Computed values

Crystal	Space group	Case	Functional	Remark	in-plane normal stress component parallel to [001] at the stress maximum (positive if tensile) [GPa]	Normal stress σ acting in the plane at 90° to [001], at the highest point of the stress-strain curve (σ > 0 in tension) [GPa]	min. Al-Al distance at max. stress (neighbors defined at zero strain) [Å]	Longest Al–Al bond length at peak stress (bonds as defined in the unstrained crystal) [Å]
Al (aluminium)	Fm-3m	strained along the (110) plane normal, no lateral cell relaxation	r2SCAN meta-GGA	past the first instability in r2SCAN	10.6	9.57	2.82	3.67